Q: What does PBEsol give for In5SnSb3Te (P1) (-2.4% uniaxial strain along [010]) (remark: without LO-TO splitting)?
A: The highest zone-center phonon frequency is 189 cm-1.

Q: What does GLLB-SC give for ZnTiF6 (No. 225) (+3% biaxial strain in the (001) plane, other dimensions held)?
A: The calculated smallest direct gap is 7.287 eV.

Task: estimate the SevenNet-l3i5 (machine-learned potential) result for Ba2CuO2F2 (I4/mmm) (+1.8% shear strain between [110] and [001]).
Answer: energy relative to the unstrained cell 0.424 meV/atom and shear stress 0.457 GPa

Q: What does PBEsol give for CdCoSnSe4 (I-4) (remark: not the ground state)?
A: The elastic constant C44 is 22.67 GPa, the largest spin moment on one atom is 2.092 μB, the Poisson's ratio (Hill average) is 0.278, the longitudinal speed of sound in a polycrystal is 3.063 km/s, the transverse speed of sound in a polycrystal is 1.700 km/s and the elastic Debye temperature is 190.2 K.

Q: What does MACE-MPA-0 (machine-learned potential) give for InFeB2O6 (No. 148) (remark: not the ground state)?
A: The elastic constant C44 is 61.01 GPa, the Poisson's ratio (Hill average) is 0.289, the longitudinal speed of sound in a polycrystal is 7.261 km/s, the transverse speed of sound in a polycrystal is 3.957 km/s and the elastic Debye temperature is 609.3 K.

Task: estimate the HSE06 result for In2GaAlP3Sb (Cm).
Answer: density 4.493 g/cm³, mean distance to the nearest neighbour 2.474 Å, lattice constant a 8.290 Å, lattice constant b 8.218 Å, lattice constant c 5.871 Å and β of the conventional cell 90.05 °

Task: estimate the LDA result for Zn2OS (I-42d) (remark: doubtful: it includes the strain energy of another functional's geometry).
Answer: formation energy -1.24 eV/atom

Q: What does HSE06 give for Sr2Sc3InO8 (No. 8)?
A: The lattice constant a is 10.50 Å, the lattice constant b is 3.199 Å, the lattice constant c is 10.63 Å, the density is 5.146 g/cm³, the mean distance to the nearest neighbour is 2.150 Å and the β of the conventional cell is 90.20 °.

Q: What does PET-MAD-S 1.6 (machine-learned potential) give for Na2YBiTe2Se2 (No. 10)?
A: The transverse speed of sound in a polycrystal is 1.974 km/s and the elastic Debye temperature is 210.5 K.

Q: What does r2SCAN give for AlB2-type NbB2?
A: The volume is 9.2 Å³/atom.

Task: estimate the PBEsol result for ZnHfN2 (I-42d).
Answer: static dielectric constant 11.7

Q: What does PBEsol+SOC give for BaAl2S4 (No. 97)?
A: The volume is 24.7 Å³/atom.

Q: What does r2SCAN give for Ga3NP2 (No. 119) (-3% uniaxial strain along [001])?
A: The lattice constant a is 3.686 Å, the lattice constant c is 14.80 Å, the density is 4.707 g/cm³, the mean distance to the nearest neighbour is 2.186 Å, the shortest distance from N to its first shell of neighbours is 2.071 Å and the longest distance from N to its first shell of neighbours is 2.071 Å.

Q: What does r2SCAN give for Al2CS (P-4m2) (+4.5% shear strain between [001] and [110])?
A: The energy relative to the unstrained cell is 8.861 meV/atom and the shear stress is 4.163 GPa.

Q: What does PBEsol give for Li2Mg (No. 63)?
A: The density of states within about 0.2 eV of the Fermi level is 0.484 states/eV per atom.

Task: estimate the LDA result for Sc2TiN2 (Immm).
Answer: volume 12.4 Å³/atom